| Crystal | Symmetry | Method | Remark | Result |
|---|---|---|---|---|
| cubic Al2Ca | Fd-3m | r²SCAN + defect scattering theory | not checked against measurements; this defect holds the excess only below a site fraction of about 3e-08 at 400 °C | dilute-limit residual resistivity increase per at.% of excess Ca, off-stoichiometry accommodated by vacancies on the Al sublattice 50.4 μΩ cm |
| tetragonal Al4Ca | I4/mmm | PBEsol + defect scattering theory | not checked against measurements; a host atom left its site as it relaxed | residual resistivity per at.% of excess Ca (dilute limit, with Al vacancy as the compensating defect, at the 4d Al site) 86.5 μΩ cm |